Computed values

| Crystal | Space group | Case | Theory | Resistivity times mean free path, ρλ (along c) [10⁻¹⁶ Ω m²] |
|---|---|---|---|---|
| NiZnGe | P4/nmm | - | r²SCAN | 9.606 |
| tetragonal BaMgAg₂Al | #119 | - | r²SCAN | 31.62 |
| hexagonal HfAg₅ | #189 | - | r²SCAN | 10.30 |
| tetragonal Mg₂NbPd₃ | #123 | - | r²SCAN | 12.99 |
| Sc2Cu3Zn | P-3m1 | - | r²SCAN | 8.414 |
| rhombohedral Sn₂AsTe | #166 | - | GGA-PBEsol | 11.39 |
| tetragonal V₂Ir₃Mg | #123 | on the lattice of V2Ir3Al | r²SCAN | 11.07 |
| tetragonal Ba₂PtAgN | #123 | - | r²SCAN | 15.59 |